DFT results

compound; space group; method; cell efficiency under the laser at 450 nm [%]; fill factor under the laser at 450 nm [%]; short-circuit current per watt under the laser at 450 nm [mA/W]; open-circuit voltage under the laser at 450 nm [V]
YZnAsO; P4/nmm; a photovoltaic cell's simulation (drift-diffusion, with HSE06's gap and AMSET on r2SCAN's bands); 35.42; 83; 347; 1.23
CuGa2AsS2; I-4m2; a photovoltaic cell's simulation (drift-diffusion, with HSE06's gap and AMSET on r2SCAN's bands); 23.3; 81; 354; 0.81
Cd5Te4S; P3m1; a photovoltaic cell's simulation (drift-diffusion, with HSE06's gap and AMSET on r2SCAN's bands); 11.1; 71; 352; 0.44